Calculated properties

## CdHg2Se2Te (Cmc2_1, orthorhombic)
r²SCAN+D3(BJ)-ATM results
remark: doubtful: it includes the strain energy of another functional's geometry
formation energy: -0.35 eV per atom

## Ca6Sc2N2Bi3Sb (C2, monoclinic)
DFT-PBEsol results
formation energy: -1.16 eV per atom

## Rb5AgO2S (P4/mmm)
LAK results
remark: doubtful: it includes the strain energy of another functional's geometry
formation energy: -1.16 eV per atom

## ordered In0.6Ga0.4P0.4As0.6 (Cm, monoclinic)
DFT-HSE06 results
formation energy: -0.38 eV per atom

## TaNbS5 (C2)
DFT-PBEsol results
formation energy: -0.77 eV per atom

## Ag3In (Pmmn, orthorhombic)
DFT-PBEsol results
formation energy: -0.07 eV per atom

## Zr2C (R-3m, rhombohedral)
DFT-r2SCAN results
formation energy: -0.76 eV per atom

## Hf2TiN (Immm, orthorhombic)
DFT-PBEsol results
formation energy: -1.02 eV per atom

## NbIr (Pmma, orthorhombic)
r²SCAN+SOC results
remark: doubtful: it includes the strain energy of another functional's geometry
formation energy: -0.58 eV per atom

## ordered AlSb0.5P0.5 (I-42d, tetragonal)
DFT-r2SCAN results
formation energy: -0.35 eV per atom

## RuRh3 (P6_3/mmc, hexagonal)
GAM results
remark: doubtful: it includes the strain energy of another functional's geometry
formation energy: 0.05 eV per atom

## Zn6Te5S (P31m, trigonal)
DFT-r2SCAN results
formation energy: -0.61 eV per atom

## RhPt2Sn4 (R-3m, rhombohedral)
PET-OMAD-S (machine-learned potential) results
formation energy: -0.50 eV per atom

## NbZnGa (P4/nmm, tetragonal)
optB86b-vdW results
remark: doubtful: it includes the strain energy of another functional's geometry
formation energy: -0.21 eV per atom

## TaWMo2 (Imm2)
TM results
remark: doubtful: it includes the strain energy of another functional's geometry
formation energy: -0.12 eV per atom

## ordered Sr0.5Ca0.5TiO3 (I-42m, tetragonal)
DFT-r2SCAN results
formation energy: -3.48 eV per atom

## Tl2InWO3F3 (R3, rhombohedral)
DFT-HSE06 results
formation energy: -1.90 eV per atom

## La2ScTe2S2 (I4/mmm)
DFT-PBEsol results
formation energy: -1.81 eV per atom

## NbMo2Pt2Si6 (Cm, monoclinic)
DFT-HSE06 results
formation energy: -0.40 eV per atom

## BaPd4B (Pnma, orthorhombic)
MS-B86bl results
remark: doubtful: it includes the strain energy of another functional's geometry
formation energy: -0.49 eV per atom

## La4Al2O (I4/mmm)
TM results
formation energy: -0.96 eV per atom

## ordered Al0.1In0.3Ga0.6P (P1, triclinic)
r²SCAN+D3(BJ) results
remark: doubtful: it includes the strain energy of another functional's geometry
formation energy: -0.47 eV per atom

## InGa2As2Sb (Imm2)
MACE-MPA-0 (machine-learned potential) results
formation energy: -0.22 eV per atom

## ScAl2GaO6 (R3, rhombohedral)
SevenNet-0 (machine-learned potential) results
formation energy: -2.84 eV per atom

## ScAuZnIn (F-43m)
DFT-PBEsol results
formation energy: -0.49 eV per atom

## Ti2Co3Si (P6_3/mmc, hexagonal)
DFT-r2SCAN results
formation energy: -0.52 eV per atom

## CaGa2P2O7 (R32, rhombohedral)
DFT-PBEsol results
formation energy: -2.09 eV per atom

## Ag2CuSnSe4 (I-4, tetragonal)
DFT-PBEsol results
formation energy: -0.18 eV per atom

## CuGaSTe (Cc, monoclinic)
MACE-MPA-0 (machine-learned potential) results
formation energy: -0.41 eV per atom

## Mg12Sc (I4/mmm)
DFT-HSE06 results
remark: doubtful: it includes the strain energy of another functional's geometry
formation energy: 0.05 eV per atom

## AlIn2GaP3Sb (Pm)
DFT-r2SCAN results
formation energy: -0.39 eV per atom

## YInGaN3 (P2_1, monoclinic)
DFT-r2SCAN results
formation energy: -0.80 eV per atom